Simulation summary

When W on Hf's site next to a vacancy of O in monoclinic HfO2 [P21/c] (charge 0, spin 1, on the O site with 4 Hf at a mean 2.20 Å, about C1 symmetry, nucleus: Hf with 6 O at 2.02 to 2.24 Å, 3.36 Å from the atom with the most spin) is calculated with DD-PBE0 on HSE06 geometries, the Voronoi atomic spin population ρ is -0.010 electrons.